[transition-state theory on optB88-vdW//r²SCAN+rVV10] clean Cu(100) surface, tricarbonyl(trimethylenemethane)ruthenium adsorbed on a full inhibitor layer of butanethiol (bound by BuSH → C4H9S* + ½ H2; 5.9 per nm²), less one molecule per cell,, 1.01 nm² of surface per supercell (remark: not checked against measurements; the reference layer relaxed to a lower form; with estimated vibrations): log10[k_des,mol (s⁻¹)] at 150 °C = 12.4
[transition-state theory on HSE06-D3(BJ)//r²SCAN+rVV10] amorphous HfO2 with 6.7 OH per nm², carrying the product of O-H* + RuCp2 → O-Ru(C5H5)* + CpH, H2 adsorbed, 1.19 nm² cell, gas at 10 Pa (remark: not checked against measurements; one patch of a glass that a learned potential made; the reference surface relaxed to a lower form): log₁₀ of the equilibrium fractional surface coverage of the undissociated molecule at 250 °C, reactions excluded = -8.6
[r²SCAN+rVV10] bare W(110), reaction Mo(NtBu)2(NMe2)2 → Mo(NtBu)2(NMe2)* + NMe2* (Mo(NtBu)2(NMe2)2 = bis(tert-butylimido)bis(dimethylamido)molybdenum) at a full inhibitor layer of aniline (bound by aniline → C6H6N* + ½ H2; 2.7 per nm²), less one molecule per cell,, 1.48 nm² cell (remark: not checked against measurements): reaction energy from the separated reactants to the adsorbed products = -1.36 eV
[transition-state theory on optB88-vdW//r²SCAN+rVV10] bare Ru(0001), reaction [C5H7O2]* + HfCp2Me2 → Me* + [C5H7O2]Hf(C5H5)2Me* (HfCp2Me2 = bis(cyclopentadienyl)dimethylhafnium) at a full inhibitor layer of acetylacetone (enol) (bound by Hacac → C5H7O2* + ½ H2; 2.5 per nm²), less one molecule per cell,, 1.57 nm² cell, gas at 10 Pa (remark: not checked against measurements; from a constrained structure, not a true saddle; with estimated vibrations): decadic logarithm of the rate coefficient in s⁻¹ for reaction out of the adsorbed state at 250 °C = 5.5